Calculated properties

compound	system	theory	remark	result
parallel bilayer of boron phosphide in Ab Bc stacking	site order: bottom to top, uppercase = anion	optB86b-vdW	not checked against measurements	interlayer spacing d (between the facing atomic planes) 3.613 Å; electrostatic potential of the top vacuum region relative to the bottom one 157.4 mV; interlayer shear mode of rigid layers 32.2 cm-1; ω_LBM (rigid layers) 70.9 cm-1; mean on-site electrostatic potential of the top layer with respect to that of the bottom layer 156.6 mV
bilayer WSSe with the S–S interface (Se–W–S/S–W–Se) and AbA BcB stacking	under +4% biaxial strain, stacking listed bottom to top, anions in uppercase	optB86b-vdW	not checked against measurements; sensitive to the choice of valence shells	interlayer spacing d (between the facing atomic planes) 2.977 Å
parallel bilayer of GaSe-type InS in AbbA BccB stacking	site order: bottom to top, uppercase = anion	rev-vdW-DF2	not checked against measurements	interlayer spacing d (between the facing atomic planes) 2.937 Å; electrostatic potential of the top vacuum region relative to the bottom one 9.6 mV; interlayer shear mode of rigid layers 15.2 cm-1; ω_LBM (rigid layers) 26.4 cm-1; mean on-site electrostatic potential of the top layer with respect to that of the bottom layer 9.6 mV
SnSSe(Se-Sn-S)/SnSe2 in AbC AbC stacking, SnSSe on top and its atoms listed from the bottom	sites labeled bottom to top, uppercase for anions and lowercase for cations, strained to the same lattice parameter	r²SCAN+rVV10	not checked against measurements	interlayer spacing d (between the facing atomic planes) 3.152 Å; electrostatic potential of the top vacuum region relative to the bottom one -301.3 mV; interlayer shear mode of rigid layers 16.3 cm-1; ω_LBM (rigid layers) 26.9 cm-1; 2D electron density lost by the bottom layer to the top layer 0.02 ×10¹² cm⁻²